DFT results

[ωB97M-V/SMD//B3LYP-D4 with 12 explicit outer waters] aqueous half-reaction [MoO(H2O)5]²⁺ + H⁺ + e⁻ ⇌ [Mo(OH)(H2O)5]²⁺ (remark: the method's mean absolute error on like measurements is 0.19 V; a structure keeps a stray imaginary mode): standard-state reduction potential referenced to SHE = 0.22 V
[r²SCAN-D4/SMD//B3LYP-D4 with 12 explicit outer waters] the aqueous half-reaction [SnF2(OH)4]²⁻ + 2 H⁺ + 2 e⁻ ⇌ [SnF2(OH)2]²⁻ + 2 H2O (remark: the method's mean absolute error on like measurements is 0.30 V): standard-state reduction potential referenced to SHE = -0.08 V